With r2SCAN, we obtain for Pd4Pt3Ga (C2/m) a computed band gap with spin-orbit coupling of 0.00 eV.